First-principles data

compound, system, functional, Hf partial atomic charge (IAO) [e], mean intrinsic atomic orbital charge per malonate ligand [e], mean IAO partial charge on the H₂O ligands [e], q_IAO(OH ligand) [e], most positive H atomic charge (IAO) [e]
aqueous [Hf(C3H2O4)2(OH)(H2O)2]⁻, "pentagonal bipyramidal, singlet, ligand bound by 4 carboxyl O; ligand, in any protonation state: malonate", ωB97M-V/SMD//B3LYP-D4 with no outer waters, 1.70, -1.32, 0.20, -0.44, 0.438